Simulation summary

With detailed balance with unit sticking on rev-vdW-DF2, we obtain for Si(CH3)3(OH) on the (110) surface of molybdenum (remark: this method missed its lab check on binding energies) a log10 of the desorption rate constant in s⁻¹ at 200 °C of 6.5, a log10 of the desorption rate constant in s⁻¹ at 300 °C of 8.2 and a log10 of the desorption rate constant in s⁻¹ at 400 °C of 9.4.

With detailed balance with unit sticking on rev-vdW-DF2, we obtain for CH2CCH2 on the (10-11) surface of ruthenium (remark: this method missed its lab check on binding energies) a log10 of the desorption rate constant in s⁻¹ at 200 °C of -13.5, a log10 of the desorption rate constant in s⁻¹ at 300 °C of -8.1 and a log10 of the desorption rate constant in s⁻¹ at 400 °C of -4.3.

With detailed balance with unit sticking on rev-vdW-DF2, we obtain for SiBr3Cl/t-MoSi2(112) (Si-terminated) (remark: this method missed its lab check on binding energies) a log10 of the desorption rate constant in s⁻¹ at 200 °C of 12.0, a log10 of the desorption rate constant in s⁻¹ at 300 °C of 12.8 and a log10 of the desorption rate constant in s⁻¹ at 400 °C of 13.3.